Computed values

Crystal, Case, Functional, Remark, Result
amorphous InGaZnO4 of low density (5.53 g/cm³), "O atom (bonded to 1 In, 1 Ga and 1 Zn; 3.14 Å from the defect) at interstitial H (charge +1; as a hydroxyl; nearest metals Zn at 2.4 Å, Ga at 2.5 Å, Ga at 2.5 Å, In at 2.6 Å and In at 3.0 Å)", DFT (r2SCAN), such values missed their lab check; a learned potential made the glass, quadrupole coupling C_Q of ¹⁷O 5.80 MHz; field-gradient asymmetry η 0.31
amorphous phase of In-Ga-Zn-O with 4:2:3 cation stoichiometry, "O atom (bonded to 2 In and 2 Ga at 1.89 to 2.42 Å), undefected host, quenched structure no. 4", HSE06 on r2SCAN geometries, such values missed their lab check; a learned potential made the glass, quadrupole coupling C_Q of ¹⁷O -2.12 MHz
amorphous phase of In-Ga-Zn-O with 3:1:1 cation stoichiometry, "O atom (bonded to 1 In, 1 Ga and 1 Zn; 2.44 Å from the defect) at an O vacancy (charge +2; the missing O was bonded to 2 In, 1 Ga and 1 Zn; nearest metals Zn at 2.1 Å, In at 2.4 Å, Ga at 2.5 Å, In at 2.7 Å and Zn at 3.3 Å)", HSE06 on r2SCAN geometries, such values missed their lab check; a learned potential made the glass; includes a lasting rearrangement of the glass, quadrupole coupling C_Q of ¹⁷O 4.91 MHz
amorphous phase of In-Ga-Zn-O with 4:1:1 cation stoichiometry, "O atom (bonded to 1 In, 2 Ga and 1 Zn at 1.90 to 2.33 Å), undefected host, quenched structure no. 2", r2SCAN with semicore states, such values missed their lab check; a learned potential made the glass, quadrupole coupling C_Q of ¹⁷O 3.62 MHz
amorphous phase of In-Ga-Zn-O with 1:3:6 cation stoichiometry, "O atom (bonded to 1 Ga and 3 Zn at 1.86 to 2.09 Å), undefected host, quenched structure no. 1", r2SCAN with semicore states, such values missed their lab check; a learned potential made the glass, quadrupole coupling C_Q of ¹⁷O -2.30 MHz
amorphous phase of In-Ga-Zn-O with 1:2:1 cation stoichiometry, "O atom (bonded to 2 Ga and 1 Zn; 2.56 Å from the defect) at interstitial H (charge -1; as H on metal; nearest metals In at 1.8 Å, Ga at 2.2 Å, Ga at 2.7 Å, Zn at 3.1 Å and In at 3.1 Å)", HSE06 on r2SCAN geometries, such values missed their lab check; a learned potential made the glass; usually not the lowest form at this charge, quadrupole coupling C_Q of ¹⁷O 4.53 MHz
amorphous phase of In-Ga-Zn-O with 2:1:1 cation stoichiometry, "O atom (bonded to 2 In and 1 Ga; 2.61 Å from the defect) at an O vacancy holding two H (charge 0; as two H on metals; the missing O was bonded to 2 Ga and 1 Zn; nearest metals Ga at 1.9 Å, Zn at 1.9 Å, Ga at 2.2 Å, Ga at 2.8 Å and In at 3.6 Å)", DFT (r2SCAN), such values missed their lab check; a learned potential made the glass; includes a lasting rearrangement of the glass, quadrupole coupling C_Q of ¹⁷O 5.46 MHz; field-gradient asymmetry η 0.62
amorphous In-Ga oxide (In:Ga = 1:1), "O atom (bonded to 1 In and 2 Ga; to 2 In and 2 Ga without the defect; 3.35 Å from the defect) at interstitial H (charge +1; as a hydroxyl; nearest metals In at 2.7 Å, In at 2.7 Å, Ga at 2.8 Å, In at 2.8 Å and In at 2.9 Å)", DFT (r2SCAN), such values missed their lab check; a learned potential made the glass; includes a lasting rearrangement of the glass, quadrupole coupling C_Q of ¹⁷O 4.10 MHz; field-gradient asymmetry η 0.88